DFT results

We ran GGA-PBEsol on a random distribution of Ir on the Cu sublattice of copper dialuminide in No. 140 (concentration 36% on the copper sublattice, 11.9 per 100 sites overall) and found that its atomic RMSD from ideal lattice sites is 0.09 Å and its maximum principal strain relative to the perfect crystal at equal volume, in any cell, ±2 percentage points is 1.8 %.
When a random distribution of Ir on the Mo sublattice of molybdenum in No. 229 (3.0 defects per 100 lattice sites) is calculated with GGA-PBEsol, the atomic RMSD from ideal lattice sites is 0.03 Å and the maximum principal strain relative to the perfect crystal at equal volume, in any cell, ±2 percentage points is 0.1 %.
We ran GGA-PBEsol on a random distribution of Cl on the Si sublattice of titanium disilicide in No. 70 (concentration 4% on the silicon sublattice, 2.9 per 100 sites overall) and found that its atomic RMSD from ideal lattice sites is 0.07 Å and its maximum principal strain relative to the perfect crystal at equal volume, in any cell, ±2 percentage points is 0.2 %.
We ran GGA-PBEsol on a random distribution of Cu on the Ni sublattice of nickel monosilicide in No. 62 (concentration 24% on the nickel sublattice, 12.0 per 100 sites overall) (remark: a cell changed shape, which a film might not allow) and found that its atomic RMSD from ideal lattice sites is 0.06 Å and its maximum principal strain relative to the perfect crystal at equal volume, in any cell, ±2 percentage points is 3.4 %.